| Formula | Space group | System | Method | Remark | Result |
|---|---|---|---|---|---|
| trigonal AlBPSb | P3m1 | - | DFT (r2SCAN) | - | electron effective mass 0.26 m_e |
| TiNi2Cu | I-4m2 | - | DFT-PBEsol | - | bulk elastic modulus 197 GPa |
| tetragonal ScCoFeGe2 | I-4m2 | -2.25% (001) biaxial strain | MACE-MPA-0 (machine-learned potential) | without LO-TO splitting | ω_max(Γ) 264 cm⁻¹ |
| orthorhombic V9Ti2Re | Cmmm | +3% (010) biaxial strain | DFT-PBEsol | - | mean density of states in a window of roughly ±0.4 eV centred on EF 1.518 states/eV per atom; strain energy Es 14.34 meV atom⁻¹; mean in-plane normal stress in the tension-positive convention 4.872 GPa |
| trigonal InGaBP3 | P3m1 | +1% (0001) biaxial strain | DFT (r2SCAN) | - | strain energy Es 1.989 meV atom⁻¹; mean in-plane normal stress in the tension-positive convention 1.713 GPa |
| hexagonal Ru2Cu | P-6m2 | - | DFT-PBEsol | - | net magnetization 0.1 μ_B/atom |
| tetragonal MgHg2WN4 | I-42m | - | PET-MAD-S 1.6 (machine-learned potential) | - | frequency of the lowest Γ-point optical mode (negative values denote imaginary frequencies) 49.52 cm⁻¹ |
| LaCoCd5 | P4/mmm | on the lattice of LaCoIn5 | DFT-PBEsol | - | net magnetization 0.2 μ_B/atom |